Compound; Symmetry; Method; Imaginary part of the interband dielectric function averaged over 800–2500 nm; ⟨σ_abs⟩/V over the 700–1350 nm band for a small sphere in H₂O [μm² per μm³]; ⟨σ_abs⟩/V over the 400–700 nm band for a small sphere in H₂O [μm² per μm³]
SrCaPd; P2_1/c, monoclinic; r2SCAN meta-GGA; 32.2; 7.2; 40.5
Na8Au3; R-3m, rhombohedral; r2SCAN+rVV10; 31.5; 4.3; 59.0
Zr4N; Cmce; r2SCAN meta-GGA; 38.3; 4.7; 15.9
Bi12WO20; I23; r2SCAN meta-GGA; 5.7; 12.72; 2.5
Sr7Bi3O2; I4/mmm, tetragonal; r2SCAN meta-GGA; 6.7; 9.28; 5.2
CaNi2Cu3; P6/mmm, hexagonal; r2SCAN meta-GGA; 36.3; 6.1; 16.8
PdTe4; Pmna, orthorhombic; r2SCAN meta-GGA; 43.7; 3.7; 14.7
Nb2Te; C2/m; r2SCAN meta-GGA; 44.3; 4.5; 12.6
ordered IrSn0.5Si0.5; Pmmn, orthorhombic; r2SCAN meta-GGA; 17.4; 6.7; 14.9
AlTi4N3; P63/mmc; r2SCAN meta-GGA; 46.7; 3.7; 19.2
CrAl7; Fm-3m, cubic; r2SCAN meta-GGA; 68.4; 2.56; 7.9
Ba4Ta25O40; P2/m, monoclinic; r2SCAN meta-GGA; 5.1; 5.9; 14.0
La3Pt4In7; C2/m, monoclinic; r2SCAN meta-GGA; 49.0; 4.4; 19.8
Mg2IrAl; F-43m, cubic; r2SCAN meta-GGA; 17.5; 6.7; 21.8
Ta2C (tantalum hemicarbide); Pbcn, orthorhombic; r2SCAN meta-GGA; 37.2; 4.7; 12.2
NbVInC; P-3m1, trigonal; r2SCAN meta-GGA; 30.4; 5.3; 11.4